We ran r2SCAN+rVV10 on monoclinic CsRbIn2F6 (space group Pc, monoclinic) and found that its density is 4.60 g/cm³, its E_compound − E_competing phases is 56 meV/atom and its E_coh is 3.97 eV atom⁻¹. We ran r2SCAN on Ta3Cd (space group P4/nmm) and found that its density is 14.48 g/cm³, its E_coh is 6.12 eV atom⁻¹ and its N(E_F) is 0.654 per eV per atom.